{"compound": "4H-SiC", "system": "Mg_Si defect, 4H polytype, quasi-cubic (k) Si site, charge -2, no free-carrier scattering, 1e20 defects/cm³", "method": "r²SCAN + T-matrix and Boltzmann transport", "remark": "this method missed its lab check on dopants that give free carriers; the defect's scattering is probably a little low", "in-plane (⊥ c) lattice thermal conductivity at room temperature [W/m-K]": 314, "phonon thermal conductivity parallel to the c-axis at room temperature [W/m-K]": 267}